Formula & Case & Functional & Remark & Result \\
\hline
splitting of surface-bound HI into hydrogen and iodine adatoms on the (111) face of rhodium already carrying 3.0 CH2CHCH2 per square nanometer & 1.01 nm² cell & optB88-vdW//rev-vdW-DF2 & the same calculation in rev-vdW-DF2 missed its lab check on clean surfaces' barriers; an adsorbed state may be short-lived; the saddle is mainly another motion than the bond's breaking & intrinsic activation energy of the surface step, from the adsorbed reactant 0.08 eV \\
breakdown of CH2CCHC* into CH2C* and CHC* on an Ir(111) surface carrying a preadsorbed N layer of 3.9 atoms per nm² & 1.03 nm² cell & rev-vdW-DF2 & this method missed its lab check on clean surfaces' barriers & intrinsic activation energy of the surface step, from the adsorbed reactant 1.46 eV; reverse barrier referenced to the products adsorbed separately 1.01 eV; change in transition-state energy from the clean surface, with both energies relative to the gas 0.83 eV \\
formation of H* and I* from HI* on Si-terminated tetragonal WSi2(112) precovered with 14.5 × 10¹⁴ F atoms/cm² & 1.24 nm² cell & RPBE//rev-vdW-DF2 & the surface itself rearranges; the layer rearranges into a lower form than its reference; the layer has a lower arrangement that the search missed; counts from the reactant's rearranged layer; the top may be too high, as its layer is in a higher form than the reactant's; may include a further rebuilding of the surface & intrinsic activation energy of the surface step, from the adsorbed reactant 1.31 eV \\
reaction Al(CH3CH(CH2)CH3)2(MeCp)* → Al(CH3CH(CH2)CH3)(MeCp)* + CH3CH(CH2)CH3* on Al-terminated D023-ZrAl3(110) & - & r2SCAN+rVV10//rev-vdW-DF2 & the same calculation in rev-vdW-DF2 missed its lab check & intrinsic activation energy of the surface step, from the adsorbed reactant 0.08 eV; transition-state energy referenced to the vapour-phase reactant -1.28 eV \\
CH3OH* → CH2OH* + H* on the Sc/Si-terminated ScSi(010) surface (lattice constants c < a < b) & - & r2SCAN+rVV10//rev-vdW-DF2 & the same calculation in rev-vdW-DF2 missed its lab check & intrinsic activation energy of the surface step, from the adsorbed reactant 1.21 eV; transition-state energy referenced to the vapour-phase reactant 0.19 eV \\
reaction Al(N(CH3)2)2(dmap)* → Al(N(CH3)2)2* + dmap* on Al-terminated Ni2Al3(10-11) & dmap: 1-dimethylamino-2-propoxide & RPBE//rev-vdW-DF2 & the barrier may be too low, as DFT didn't follow the whole path & intrinsic activation energy of the surface step, from the adsorbed reactant 0.43 eV; transition-state energy referenced to the vapour-phase reactant -0.66 eV \\
decomposition of adsorbed Mo(N(CH3)2)4 into Mo(CH3NCH2)(N(CH3)2)3* plus H* on molybdenum ((321) facet) preloaded with 5.4 CH3 per square nanometre & 1.67 nm² cell & optB88-vdW//rev-vdW-DF2 & the same calculation in rev-vdW-DF2 missed its lab check on clean surfaces' barriers; the layer rearranges into a higher form than its reference, and a lower one may exist; the search may have missed a lower arrangement of the layer & intrinsic activation energy of the surface step, from the adsorbed reactant 0.72 eV; transition-state energy referenced to the vapour-phase reactant -1.51 eV; change in transition-state energy from the clean surface, with both energies relative to the gas 2.23 eV \\
surface reaction SiHCl3(ads) → SiCl3(ads) + H(ads) on Co/Si-terminated CoSi(100) initially covered with PF3 at 4.3 per nm² & 1.17 nm² cell & RPBE//rev-vdW-DF2 & an adsorbed state may be short-lived; the reactant is unbound in this method, so this means little & intrinsic activation energy of the surface step, from the adsorbed reactant 1.15 eV \\
reaction Ru(Me-amd)2(CO)2* → Ru(Me-amd)2(CO)* + CO* on Al/Ru-terminated RuAl(110) & Me-amd: N,N'-dimethylacetamidinate & r2SCAN+rVV10//rev-vdW-DF2 & the same calculation in rev-vdW-DF2 missed its lab check; the barrier may be too low, as DFT didn't follow the whole path; the slab's lower magnetic state isn't used & intrinsic activation energy of the surface step, from the adsorbed reactant 0.19 eV; transition-state energy referenced to the vapour-phase reactant -4.70 eV \\
SiHCl3* → SiHCl2* + Cl* on Ta-precovered, Si-terminated TaSi2(10-12) (17.7 Ta/nm²) & 1.53 nm² cell & rev-vdW-DF2 & this method missed its lab check on clean surfaces' barriers; an adsorbed state may be short-lived; it may split as it lands; the layer has a lower arrangement that the search missed; the saddle is mainly another motion than the bond's breaking; further bonds break past the saddle & intrinsic activation energy of the surface step, from the adsorbed reactant 0.03 eV \\
dissociation of adsorbed CHCN into adsorbed CH and CN on the Al-terminated NiAl(100) surface & - & r2SCAN+rVV10//rev-vdW-DF2 & the same calculation in rev-vdW-DF2 missed its lab check & intrinsic activation energy of the surface step, from the adsorbed reactant 1.94 eV \\
the reaction MoH2Cp2* → MoH2(cyclo[CCHCHCHCH])(Cp)* + H* on Si-terminated tetragonal MoSi2(112) precovered with 4.8 CH3 per nm² & 1.65 nm² cell & optB88-vdW//rev-vdW-DF2 & the same calculation in rev-vdW-DF2 missed its lab check on clean surfaces' barriers & intrinsic activation energy of the surface step, from the adsorbed reactant 1.67 eV; transition-state energy referenced to the vapour-phase reactant 1.06 eV \\
SiH3CH3* ⟶ SiH2CH3* + H* on a 4.0 nm⁻² Cp-precovered, Si-terminated CoSi2(111) surface & 1.49 nm² cell & r2SCAN+rVV10//rev-vdW-DF2 & the same calculation in rev-vdW-DF2 missed its lab check on clean surfaces' barriers; the layer has a lower arrangement that the search missed; the barrier may be too high, as the path starts above the reactants' lowest state; the saddle is mainly another motion than the bond's breaking & intrinsic activation energy of the surface step, from the adsorbed reactant 1.25 eV; transition-state energy referenced to the vapour-phase reactant 0.89 eV \\
reaction Ni(tmeda)Cl* → NiCl* + tmeda* on Ni(111) & tmeda: tetramethylethylenediamine & r2SCAN+rVV10//rev-vdW-DF2 & the same calculation in rev-vdW-DF2 missed its lab check; only an estimate, as no saddle converged & intrinsic activation energy of the surface step, from the adsorbed reactant 1.31 eV \\
H-transfer step from adsorbed COH to the Pt(111) surface, COH* → CO* + H* & - & optB88-vdW//rev-vdW-DF2 & the same calculation in rev-vdW-DF2 missed its lab check & intrinsic activation energy of the surface step, from the adsorbed reactant 0.98 eV \\
reaction NO* → N* + O* on Al/Cu-terminated θ-CuAl2(101) & - & r2SCAN+rVV10//rev-vdW-DF2 & the same calculation in rev-vdW-DF2 missed its lab check & intrinsic activation energy of the surface step, from the adsorbed reactant 0.10 eV \\
HCOOH(a) → COOH(a) + H(a) on Ru(0001) precovered with 1.3 2,3-dimethylbutadiene/nm² & 1.59 nm² cell, dmbd: 2,3-dimethylbutadiene & r2SCAN+rVV10//rev-vdW-DF2 & the same calculation in rev-vdW-DF2 missed its lab check on clean surfaces' barriers & intrinsic activation energy of the surface step, from the adsorbed reactant 0.12 eV; reverse barrier referenced to the products adsorbed separately 1.22 eV \\
the reaction Si2H6* → 2 SiH3* on Ni/Si-terminated NiSi(111) precovered with 1.7 CH2CHCH2 per nm² & 1.16 nm² cell & optB88-vdW//rev-vdW-DF2 & the same calculation in rev-vdW-DF2 missed its lab check on clean surfaces' barriers; an adsorbed state may be short-lived; it may split as it lands; the saddle has no imaginary mode on a rigid slab; the surface itself rearranges; an earlier saddle may be higher & intrinsic activation energy of the surface step, from the adsorbed reactant 0.22 eV \\
reaction Ni(CH2CHCH2)(Cp)* → Ni(Cp)* + CH2CHCH2* on Si-terminated NiSi2(111) precovered with 5.2 CH2CHCH2 per nm² & 1.15 nm² cell & rev-vdW-DF2 & this method missed its lab check on clean surfaces' barriers; the surface itself rearranges; the layer rearranges into a lower form than its reference; the barrier may be too high, as the path starts above the reactants' lowest state; counts from the reactant's rearranged layer; the top may be too high, as its layer is in a higher form than the reactant's; the search may have missed a lower arrangement of the layer; the path may rise further; a lower path may have been missed; only an estimate, as no saddle converged & intrinsic activation energy of the surface step, from the adsorbed reactant 3.80 eV \\
splitting of Hf(HI)(NH)I3* into Hf(NH)I3* + HI* on the mixed hafnium/nitrogen-terminated HfN(100) surface & - & rev-vdW-DF2 & this method missed its lab check; freeing the products takes more than this barrier; a reactant or product has no intact minimum & intrinsic activation energy of the surface step, from the adsorbed reactant 0.19 eV \\
surface reaction SiH3N(CH3)2* → SiH2N(CH3)2* + H* on the silicon-terminated (111) face of C54-phase TiSi2 at an initial CH3CH(CH3)O coverage of 4.4 per nm² & 1.36 nm² cell & r2SCAN+rVV10//rev-vdW-DF2 & the same calculation in rev-vdW-DF2 missed its lab check on clean surfaces' barriers; the surface itself rearranges; the layer rearranges into a lower form than its reference; an adsorbed state may be short-lived; it may split as it lands; the layer has a lower arrangement that the search missed; counts from the reactant's rearranged layer; the top may be too high, as its layer is in a higher form than the reactant's; the search may have missed a lower arrangement of the layer & intrinsic activation energy of the surface step, from the adsorbed reactant 1.67 eV \\
the reaction CH3CH2CH3* → CH3CH2CH2* + H* on Si-terminated Mo5Si3(110) & - & rev-vdW-DF2 & this method missed its lab check & intrinsic activation energy of the surface step, from the adsorbed reactant 1.02 eV; transition-state energy referenced to the vapour-phase reactant 0.69 eV \\
the reaction TiBr4* → TiBr3* + Br* on Al-terminated γ-TiAl(110) precovered with 6.6 C2H5 per nm² & 1.37 nm² cell & optB88-vdW//rev-vdW-DF2 & the same calculation in rev-vdW-DF2 missed its lab check on clean surfaces' barriers; the surface itself rearranges; the program warned about an electronic state; the barrier may be too high, as the path starts above the reactants' lowest state; the layer rearranges into a higher form than its reference, and a lower one may exist; may include a further rebuilding of the surface & intrinsic activation energy of the surface step, from the adsorbed reactant 2.10 eV \\
AlH(CH3)2* → Al(CH3)2* + H* on I-precovered, Al-terminated Al3Ta(110) (5.7 I/nm²) & 1.4 nm² cell & r2SCAN+rVV10//rev-vdW-DF2 & the same calculation in rev-vdW-DF2 missed its lab check on clean surfaces' barriers; an adsorbed state may be short-lived & intrinsic activation energy of the surface step, from the adsorbed reactant 0.39 eV; reverse barrier referenced to the products adsorbed separately 0.82 eV \\
surface reaction Al(CH3)2ClI* → Al(CH3)2Cl* + I* over η2-CuAl(001) (Al/Cu termination, b < c < a setting) & - & r2SCAN+rVV10//rev-vdW-DF2 & the same calculation in rev-vdW-DF2 missed its lab check & intrinsic activation energy of the surface step, from the adsorbed reactant 0.50 eV \\
bond scission SiH3Cl* → SiH3* + Cl* on Ru/Si-terminated CsCl-structure RuSi(110) bearing 3.1 coadsorbed PF3 per nm² & 0.97 nm² cell & rev-vdW-DF2 & this method missed its lab check on clean surfaces' barriers; it may split as it lands; the barrier may be too high, as the path starts above the reactants' lowest state & intrinsic activation energy of the surface step, from the adsorbed reactant 0.70 eV \\
dissociation of cyclo[CH(SiI3)CHCHCHCH]* into cyclopentadienyl* and SiI3* on the Si-terminated (021) surface of ZrSi2 (axes c < a < b) & - & r2SCAN+rVV10//rev-vdW-DF2 & the same calculation in rev-vdW-DF2 missed its lab check & intrinsic activation energy of the surface step, from the adsorbed reactant 1.38 eV; transition-state energy referenced to the vapour-phase reactant -0.49 eV \\